DFT results

reaction Ir(EtCp)(CO)2* → Ir(cyclo[C(CHCH3)CHCHCHCH])(CO)2* + H* on Ir(111) precovered with 7.4 O per nm², 1.61 nm² cell
functional: rev-vdW-DF2
C–H distance in the transition state, breaking bond: 1.55 Å
magnitude of the TS imaginary frequency with the slab atoms held fixed: 878 cm-1
Bader charge on the adsorbate in the transition state (net): 0.22 e
ZPE correction to the forward barrier: -0.16 eV

hydrogen loss from adsorbed CH3OH (CH3OH* → CH2OH* + H*) on the Ru(0001) slab carrying 1.9 preadsorbed C5H4Me groups per nm², 1.59 nm² cell
functional: rev-vdW-DF2
C–H distance in the transition state, breaking bond: 1.46 Å
magnitude of the TS imaginary frequency with the slab atoms held fixed: 943 cm-1
Bader charge on the adsorbate in the transition state (net): -0.20 e
ZPE correction to the forward barrier: -0.16 eV

the reaction HCOOH* → COOH* + H* on Rh(100)
functional: rev-vdW-DF2
C–H distance in the transition state, breaking bond: 1.32 Å
magnitude of the TS imaginary frequency with the slab atoms held fixed: 98 cm-1
Bader charge on the adsorbate in the transition state (net): -0.49 e
ZPE correction to the forward barrier: -0.12 eV